DFT (r2SCAN) predicts that Ra2SrCaBr8 in C2/m (+3% uniaxial strain along [010]) has a V/N of 36.8 Å3/atom.
DFT (PBEsol) gives HfMg5 in Cmmm, orthorhombic an E_f of 0.11 eV per atom.
r²SCAN+SOC predicts that LiCu2BiS4 in I-42m, tetragonal (+0.75% (001) biaxial strain) has a calculated band gap of 0.00 eV.
hybrid DFT (HSE06) gives Ca2CdZnO4 in I-42m, tetragonal an electron effective mass m* of 0.34 m0.
CHGNet 0.3.0 (machine-learned potential) predicts that CuAgCoBr4 in I-4, tetragonal (ε_[110] = +3%, uniaxial) (remark: without LO-TO splitting) has a highest optical phonon frequency at Γ of 175 cm-1.
DFT (r2SCAN) predicts that Sr2ZnSe2F2 in P-4m2 has a minimum optical phonon frequency ω_min at the Γ point (imaginary modes negative) of 80.18 cm-1.
RS-DDH predicts that MgSb2 in Pna21, orthorhombic has a calculated band gap of 1.47 eV.
vdW-DF3-opt1 gives CaCoRuGe2 in I-4m2, tetragonal a density of states within about 0.2 eV of the Fermi energy of 0.576 states/eV per atom.